Ta4CrFe3 in I4/mmm | GAM | mean density of states in a window of roughly ±0.4 eV centred on EF: 0.839 states/eV per atom | spin polarisation of the electronic states near the Fermi level: 30.25 % | maximum atom-resolved spin moment: 1.487 μB
MnNiSn in Cmcm | vdW-DF | mean density of states in a window of roughly ±0.4 eV centred on EF: 0.685 states/eV per atom | spin polarisation of the electronic states near the Fermi level: -37.60 % | maximum atom-resolved spin moment: 3.476 μB
Ag₂SiTe₃ in Cm, [100]–[010] shear strain: +6.75% | DFT (PBEsol) | mean density of states in a window of roughly ±0.4 eV centred on EF: 0.404 states/eV per atom | E_strained − E_unstrained: 1.082 meV/atom | shear stress component: 0.256 GPa
MnFePtCo in Imm2, -3.6% uniaxial strain parallel to [100] | DFT (PBEsol) | mean density of states in a window of roughly ±0.4 eV centred on EF: 1.302 states/eV per atom | maximum atom-resolved spin moment: 2.501 μB | E_strained − E_unstrained: 9.101 meV/atom | uniaxial stress (tension positive): -6.623 GPa
Zn6GaAl in Cmmm, Cmmm order | DFT (PBEsol) | mean density of states in a window of roughly ±0.4 eV centred on EF: 0.287 states/eV per atom | configurational energy (P4/mmm ordering taken as zero): -1.621 meV/atom
Si₄CSn₂Ge in P1 | DFT (r2SCAN) | mean density of states in a window of roughly ±0.4 eV centred on EF: 0.253 states/eV per atom | total energy with respect to the Cm configuration with 100% unlike-atom pairs: -62.80 meV/atom
InSnCu₂ in P3̄m1, ordered P3̄m1 structure with 75% unlike-atom pairs | DFT (PBEsol) | mean density of states in a window of roughly ±0.4 eV centred on EF: 0.342 states/eV per atom | total energy with respect to the P3̄m1 configuration with 50% unlike-atom pairs: -1.311 meV/atom
HfNbTaTiC₄ in P1̄ | DFT (r2SCAN) | mean density of states in a window of roughly ±0.4 eV centred on EF: 0.277 states/eV per atom